Task: estimate the r2SCAN result for TiMoS3 [P21/m].
Answer: reflectance (450 nm) 36 %, reflectance (550 nm) 33 %, reflectance (633 nm) 34 % and reflectance (650 nm) 33 %

Task: estimate the HSE06 result for PrMnGeO5 [P-1] (remark: 4f levels left out).
Answer: calculated band gap 2.99 eV